LDA gives Ca2AlO4 in I4/mmm a density of states within about 0.2 eV of the Fermi level of 0.920 states/eV per atom.

r²SCAN predicts that Rh3NiAl6 in Amm2 (at 4 GPa) has a density of states within about 0.2 eV of the Fermi level of 0.427 states/eV per atom.

MS-B86bl predicts that Cu3AsS4 in P-43m (+1% uniaxial strain along [001]) has a density of states within about 0.2 eV of the Fermi level of 0.309 states/eV per atom, an energy relative to the unstrained cell of 0.272 meV/atom and a uniaxial stress, positive in tension of 0.694 GPa.

LDA predicts that Zn2OSe in P4/nmm (remark: doubtful: the result may owe much to the strain of another method's geometry) has a density of states within about 0.2 eV of the Fermi level of 0.052 states/eV per atom.

LDA predicts that Sr2FeZnO6 in Fm-3m (at 3 GPa) has a density of states within about 0.2 eV of the Fermi level of 0.479 states/eV per atom, a spin polarisation near the Fermi level of -69.54 % and a largest spin moment on one atom of 2.145 μB.

r2SCAN+rVV10 gives ordered CdSe0.5Te0.5 in P4/nmm a density of states within about 0.2 eV of the Fermi level of 0.218 states/eV per atom.

HSE06 gives Hf3Zr3PdSb2 in P-62m a density of states within about 0.2 eV of the Fermi level of 0.454 states/eV per atom.

r²SCAN predicts that Sc4P3S in Cmmm (-1.6% biaxial strain in the (100) plane) has a density of states within about 0.2 eV of the Fermi level of 0.205 states/eV per atom, an energy relative to the unstrained cell of 6.726 meV/atom and a mean in-plane stress, positive in tension of -3.753 GPa.